Simulation summary

Q: What does r2SCAN with spin–orbit coupling give for monoclinic TaAg₃O₄ (C2/c)?
A: The VB spin splitting is 0.00 meV, the linear-in-k valence-band spin-splitting parameter is 0.00 eV Å, the SOC-induced conduction-band spin splitting is 0.00 meV and the spin-splitting parameter α of the conduction band is 0.00 eV Å.

Q: What does r2SCAN with spin–orbit coupling give for monoclinic B₈O (P2₁/m)?
A: The VB spin splitting is 0.00 meV, the linear-in-k valence-band spin-splitting parameter is 0.00 eV Å, the SOC-induced conduction-band spin splitting is 0.00 meV and the spin-splitting parameter α of the conduction band is 0.00 eV Å.

Q: What does r2SCAN with spin–orbit coupling give for triclinic C₆H₆CdN₄ (P-1)?
A: The VB spin splitting is 0.00 meV, the linear-in-k valence-band spin-splitting parameter is 0.00 eV Å, the SOC-induced conduction-band spin splitting is 0.00 meV and the spin-splitting parameter α of the conduction band is 0.00 eV Å.

Q: What does r2SCAN with spin–orbit coupling give for orthorhombic ZnLi₂H₄ (Pnma)?
A: The VB spin splitting is 0.00 meV, the linear-in-k valence-band spin-splitting parameter is 0.00 eV Å, the SOC-induced conduction-band spin splitting is 0.00 meV and the spin-splitting parameter α of the conduction band is 0.00 eV Å.

Q: What does r2SCAN with spin–orbit coupling give for monoclinic PbLiRbO₂ (C2/m)?
A: The VB spin splitting is 0.00 meV, the linear-in-k valence-band spin-splitting parameter is 0.00 eV Å, the SOC-induced conduction-band spin splitting is 0.00 meV and the spin-splitting parameter α of the conduction band is 0.00 eV Å.

Task: estimate the r2SCAN with spin–orbit coupling result for NbVRu2Sb2 (Pm).
Answer: VB spin splitting 0.00 meV and SOC-induced conduction-band spin splitting 0.00 meV

Q: What does r2SCAN with spin–orbit coupling give for Ba4SiAs4 (P42/nmc)?
A: The VB spin splitting is 0.00 meV, the linear-in-k valence-band spin-splitting parameter is 0.00 eV Å, the SOC-induced conduction-band spin splitting is 0.00 meV and the spin-splitting parameter α of the conduction band is 0.00 eV Å.

Q: What does r2SCAN with spin–orbit coupling give for Na2CeSb2S6 (C2/m)?
A: The VB spin splitting is 0.00 meV, the linear-in-k valence-band spin-splitting parameter is 0.00 eV Å, the SOC-induced conduction-band spin splitting is 0.00 meV and the spin-splitting parameter α of the conduction band is 0.00 eV Å.

Q: What does r2SCAN with spin–orbit coupling give for tetragonal AlAuAt₄ (I-4)?
A: The VB spin splitting is 2 meV, the linear-in-k valence-band spin-splitting parameter is 0.10 eV Å, the SOC-induced conduction-band spin splitting is 12 meV and the spin-splitting parameter α of the conduction band is 0.58 eV Å.

Q: What does r2SCAN with spin–orbit coupling give for monoclinic RhAsS₄ (C2/m)?
A: The VB spin splitting is 0.00 meV, the linear-in-k valence-band spin-splitting parameter is 0.00 eV Å, the SOC-induced conduction-band spin splitting is 0.00 meV and the spin-splitting parameter α of the conduction band is 0.00 eV Å.

Q: What does r2SCAN with spin–orbit coupling give for trigonal RaTlIO₆ (P312)?
A: The VB spin splitting is 51 meV and the SOC-induced conduction-band spin splitting is 0.00 meV.

Q: What does r2SCAN with spin–orbit coupling give for monoclinic Ag₃Ce₂LiS₆ (C2/m)?
A: The VB spin splitting is 0.00 meV, the linear-in-k valence-band spin-splitting parameter is 0.00 eV Å, the SOC-induced conduction-band spin splitting is 0.00 meV and the spin-splitting parameter α of the conduction band is 0.00 eV Å.

Q: What does r2SCAN with spin–orbit coupling give for trigonal InRbSiO₄ (P31c)?
A: The VB spin splitting is 0.00 meV and the SOC-induced conduction-band spin splitting is 0.00 meV.

Q: What does r2SCAN with spin–orbit coupling give for triclinic C₉H₂₀Cl₂O₄Ti (P-1)?
A: The VB spin splitting is 0.00 meV, the linear-in-k valence-band spin-splitting parameter is 0.00 eV Å, the SOC-induced conduction-band spin splitting is 0.00 meV and the spin-splitting parameter α of the conduction band is 0.00 eV Å.

Task: estimate the r2SCAN with spin–orbit coupling result for triclinic C₁₂H₆F₂N₂O₂ (P-1).
Answer: VB spin splitting 0.00 meV, linear-in-k valence-band spin-splitting parameter 0.00 eV Å, SOC-induced conduction-band spin splitting 0.00 meV and spin-splitting parameter α of the conduction band 0.00 eV Å

Q: What does r2SCAN with spin–orbit coupling give for tetragonal Mo₂AgSbO₈ (I-4)?
A: The VB spin splitting is 100 meV and the SOC-induced conduction-band spin splitting is 42 meV.